crystal & space group & functional & remark & ΔH$_{f}$ [eV atom⁻¹] & measured \\
\hline
tetragonal Sc$_{3}$NiCu$_{2}$ & P4/mmm, tetragonal & PBEsol & - & -0.35 & - \\
orthorhombic Sb$_{2}$Se$_{5}$ (antimony pentaselenide) & Fdd2, orthorhombic & HSE06 & doubtful: it includes the strain energy of another functional's geometry & -0.11 & - \\
tetragonal CaPtGaAl$_{2}$ & I4mm, tetragonal & WC & - & -0.74 & - \\
rhombohedral Sc$_{2}$N & R-3m, rhombohedral & PET-OMat-S (machine-learned potential) & - & -1.30 & - \\
cubic Ca$_{2}$ZrMnO$_{6}$ & Fm-3m, cubic & r²SCAN & not the ground state & -3.03 & - \\
CsInSe & C2/m & r²SCAN & - & -0.90 & - \\
Tl3VSe3S & R3m & PET-OMat-S (machine-learned potential) & - & -0.57 & - \\
La2AuAg3 & Pmm2 & r²SCAN & - & -0.46 & - \\
tetragonal BAl$_{4}$As$_{4}$Sb & I-4m2, tetragonal & LDA & - & -0.18 & - \\
Cs3RbCl4 & Cmmm & SCAN & doubtful: it includes the strain energy of another functional's geometry & -2.23 & - \\
trigonal Ti$_{2}$C (dititanium carbide) & P-3m1, trigonal & PET-OMAD-S (machine-learned potential) & - & -0.72 & - \\
rhombohedral Mg$_{2}$SnGeSe$_{6}$ & R3, rhombohedral & HSE06 & - & -0.64 & - \\
V3Zn & Pm-3n & MACE-MPA-0 (machine-learned potential) & - & 0.02 & - \\
Ru2PdSi2 & P4/mbm & PBEsol & - & -0.55 & - \\
monoclinic Zn$_{2}$Ge$_{2}$PAs$_{3}$ & C2, monoclinic & HSE06 & - & -0.25 & - \\
orthorhombic WTi$_{2}$C$_{3}$ & Amm2, orthorhombic & r2SCAN+rVV10 & doubtful: it includes the strain energy of another functional's geometry & -0.19 & - \\
tetragonal VZrCN & I4$_{1}$md, tetragonal & rSCAN & doubtful: it includes the strain energy of another functional's geometry & -1.08 & - \\
monoclinic Y$_{2}$ScZrP$_{4}$ & P2/m, monoclinic & HSE06 & doubtful: it includes the strain energy of another functional's geometry & -1.75 & - \\
monoclinic MgSnSSe & C2/m, monoclinic & r2SCAN+rVV10+SOC & - & -0.97 & - \\
monoclinic Ga$_{4}$SeS$_{3}$ & Cm, monoclinic & PBEsol+D3(BJ) & - & -0.67 & - \\
orthorhombic NaHF$_{2}$ (sodium bifluoride) & Pnnm, orthorhombic & r²SCAN & - & -2.39 & NaHF2 (R-3m): formation enthalpy = -906 kJ/mol (298 K) \\
orthorhombic SrCu$_{3}$S$_{2}$O$_{2}$ & Amm2, orthorhombic & MACE-MPA-0 (machine-learned potential) & - & -0.80 & - \\
orthorhombic barium disilicide & - & PET-OMAD-S (machine-learned potential) & - & -0.38 & formation enthalpy = -36.6 kcal/mol (298 K) \\
orthorhombic BAl$_{3}$N$_{3}$P & Amm2, orthorhombic & r²SCAN & - & -1.05 & - \\
orthorhombic MgScGaS$_{4}$ & Imma, orthorhombic & r²SCAN & - & -1.57 & - \\
trigonal ZrMoN$_{2}$ & P312, trigonal & r2SCAN-L & - & -1.01 & - \\
tetragonal Cs$_{2}$CuAuBr$_{6}$ & I4/mmm, tetragonal & PBEsol & - & -1.07 & - \\
Ni5Ag & P4/mmm & PET-OMat-S (machine-learned potential) & - & 0.12 & - \\
MgBeGe2Sb4 & I-4 & r²SCAN & - & -0.03 & - \\
CaCd4Zn2 & I4/mmm & r2SCAN+SOC & - & -0.14 & - \\
Ir2AgZn3 & Cmmm & r²SCAN & - & -0.18 & - \\
monoclinic Ga$_{2}$STe$_{2}$ & Cc, monoclinic & LDA & doubtful: it includes the strain energy of another functional's geometry & -0.39 & - \\